compound, case, functional, remark, result
β-Si3N4(0001) with 6.0 OH and 6.0 NH per nm², "etch step (*N)2Si(OH)2 + H2O(g) + H2O(g) → (*N)Si(OH)3 + *NH + H2O(g) (H2O breaking the Si-N back bond, with a second H2O as the proton's relay; once the site has reacted with 1 H2O; the site also has a dative bond to *NH2), 1.50 nm² cell", r²SCAN+rVV10, "the saddle covers only part of the step; the surface is metastable, as it has a lower form", change Δp in the outward component of the cell's electric dipole moment from the starting surface to the activated complex 0.33 e Å
α-cristobalite SiO2(101) with 4.9 single silanols per nm², "reaction O-SiH2(NHtBu)* + HCOOH → O-SiH2(O2CH)* + tBuNH2 (co-reactant's ligand exchange; following O-H* + SiH2(NHtBu)2 → O-SiH2(NHtBu)* + tBuNH2; the grafted Si is bonded to one O of the surface), 1.63 nm² cell", r²SCAN+rVV10, the saddle covers only a later part of the step, change in outward electric dipole moment per cell on forming the activated complex from the unreacted surface 0.20 e Å